First-principles data

The reaction Ru(EtCp)(dmpd) → C14H19Ru* + H* (by C-H scission; Ru(EtCp)(dmpd) = (2,4-dimethylpentadienyl)(ethylcyclopentadienyl)ruthenium) at a full inhibitor layer of 3-hexyne (bound by hexyne → C6H9* + ½ H2; 3.2 per nm²) on bare Ru(0001) (1.57 nm² cell) was studied in rev-vdW-DF2//r2SCAN+rVV10 (remark: not checked against measurements), where its ΔE_TS (vs. separated reactants) equals 1.81 eV, its transition-state energy relative to the adsorbed state equals 2.42 eV and its TS energy on the inhibited surface relative to that on the uninhibited surface, each at its best site equals 2.97 eV.
The reaction MoCl5 → MoCl4* + Cl* at a full inhibitor layer of methanesulfonic acid (bound by MeSO3H → CH3SO3* + ½ H2; 6.1 per nm²), less one molecule per cell, on bare W(110) (1.48 nm² cell) was studied in rev-vdW-DF2//r2SCAN+rVV10 (remark: not checked against measurements; from a constrained structure, not a true saddle; the inhibitors move aside, over an unknown barrier), where its ΔE_TS (vs. separated reactants) equals 0.53 eV, its transition-state energy relative to the adsorbed state equals 2.41 eV and its TS energy on the inhibited surface relative to that on the uninhibited surface, each at its best site equals 6.67 eV.
The reaction Si-O + H2O → Si-OH + H-O of one molecule with one Si-O bond in low-density amorphous SiO2 (lowest-lying among such bonds considered) was studied in r2SCAN+rVV10 (remark: barely checked against measurements; the glass is a bond-switching model; probably about 0.2 eV too low, to judge by coupled cluster on molecules), where its energy of the activated complex relative to the free gas and the bare glass equals 0.39 eV.
Within HSE06-D3(BJ)//r2SCAN+rVV10, the reaction Ru(tmm)(CO)3 → Ru(tmm)(CO)2* + CO (Ru(tmm)(CO)3 = tricarbonyl(trimethylenemethane)ruthenium) at a full inhibitor layer of butylamine (bound by BuNH2 → C4H11N*; 1.7 per nm²), less one molecule per cell, on amorphous Si3N4 with 4.3 NH2 and 4.3 NH per nm² (1.16 nm² cell) (remark: not checked against measurements; a lower path may exist; an unconfirmed saddle; its edge-sharing tetrahedra may be unusually reactive; one patch of a glass that a learned potential made; other bonds change too; the slab has a lower form; the top may be a constrained point on the way into the layer) is found to have a ΔE_TS (vs. separated reactants) of 0.83 eV, a transition-state energy relative to the adsorbed state of 1.64 eV and a TS energy on the inhibited surface relative to that on the uninhibited surface, each at its best site of -0.01 eV.
Within r2SCAN+rVV10, the reaction Al-O + HF → Al-F + H-O of one molecule with one Al-O bond in amorphous phase of Al2O3 (lowest-lying among such bonds considered) (remark: barely checked against measurements; a learned potential made the glass; probably about 0.2 eV too low, to judge by coupled cluster on molecules; the search is unsure in glasses with a metal; the molecule may have easier ways to react) is found to have an energy of the activated complex relative to the free gas and the bare glass of -0.57 eV.
The reaction Ru(C6H6)(chd) → Ru(chd)* + C6H6* (Ru(C6H6)(chd) = (benzene)(1,3-cyclohexadiene)ruthenium) at a full inhibitor layer of acetic acid (bound by AcOH → C2H3O2* + ½ H2; 5.6 per nm²), less one molecule per cell, on bare TiN(100) (1.78 nm² cell) was studied in r2SCAN+rVV10 (remark: not checked against measurements; from a constrained structure, not a true saddle), where its ΔE_TS (vs. separated reactants) equals -0.24 eV and its TS energy on the inhibited surface relative to that on the uninhibited surface, each at its best site equals 0.73 eV.
Within ωB97M-V//r2SCAN+rVV10, the reaction O-H* + HfCp(NMe2)3 → O-Hf(C5H5)(NMe2)2* + HNMe2 (HfCp(NMe2)3 = (cyclopentadienyl)tris(dimethylamido)hafnium) at a full inhibitor layer of (dimethylamino)trimethylsilane (bound by SiMe3(NMe2) + H* → SiC3H9* + C2H7N; 2.5 per nm²) on amorphous HfO2 with 6.7 OH/nm² (cell footprint 1.19 nm²) (remark: not checked against measurements; a surface atom is drawn up, over an unknown barrier; an unconfirmed saddle; one patch of a glass that a learned potential made) is found to have a ΔE_TS (vs. separated reactants) of 1.06 eV, a transition-state energy relative to the adsorbed state of 2.08 eV and a TS energy on the inhibited surface relative to that on the uninhibited surface, each at its best site of 2.87 eV.